{"compound": "HI* → H* + I* on I-precovered Ir(111) (5.8 I atoms/nm²)", "system": "1.03 nm² cell", "method": "rev-vdW-DF2", "I-H distance in the transition state (breaking bond) [Å]": 2.16, "magnitude of the transition state's imaginary frequency (rigid slab) [cm-1]": 282, "net Bader charge on the adsorbate in the transition state [e]": -0.31, "zero-point correction to the forward barrier [eV]": -0.02}